With DFT-PBEsol, we obtain for a CrAl4(110) slab (I4/m) (9.1 Å film) a surface energy of 1.7 J/m2. With r²SCAN+SOC, we obtain for a neutral titanium-on-germanium antisite in Ti5Ge2Si (Fmmm) (32-atom cell) a density of states within about 0.4 eV of the Fermi level of 0.942 states/eV per atom. With r²SCAN+rVV10, we obtain for As substituting for S in CuBSSe (I212121) (1 in 8) a net spin moment of the cell of 1 μB and a largest spin moment on one atom of 0.144 μB. Calculations on Ba3Sr2Pt (Immm) with DFT-PBEsol yield an elastic Debye temperature of 123.0 K.